{"compound": "surface obtained by adding 6.8 HBr units per nm² to clean Si(100) with p(2×2) dimer buckling", "system": "recoil ejection of H from the surface, kick along the outward normal to the H atom, which has 1 H-Si bond to the surface and lies 1.61 Å below the highest atom, 1.18 nm² cell at 0 K", "method": "r2SCAN molecular dynamics", "remark": "this method missed its lab check on differences between elements' cohesive energies; from the kinematics of one elastic head-on hit from behind, so not a sputtering threshold", "minimum He ion energy to give the threshold recoil [eV]": 6.15, "minimum Ne ion energy to give the threshold recoil [eV]": 21.8, "minimum Ar ion energy to give the threshold recoil [eV]": 41.1, "minimum Kr ion energy to give the threshold recoil [eV]": 84.1, "minimum Xe ion energy to give the threshold recoil [eV]": 131, "minimum electron energy to give the threshold recoil [keV]": 1.81}
{"compound": "the aqueous cleavage of the Zn-O bond of Zn(OH)(H2O)2-OZn(OH)(H2O)2 (a cluster model of an oxide of In, Ga, Zn or Sn, such as IGZO or ITO) by HF", "system": "3 further explicit waters, etchant at 1 mol/L, a path on which the metal first binds the new group", "method": "ωB97M-V/SMD//B3LYP-D4", "remark": "this method missed its lab check; includes the metal's uptake of water; the metal may hold too few waters; forms with a further bridge, which can be much lower, were left out", "Gibbs energy of the reactant complex relative to the separated reactants (25 °C) [kJ/mol]": -34.5, "Gibbs energy of the first transition state relative to the separated reactants (Zn-F forms, 25 °C) [kJ/mol]": -24.5}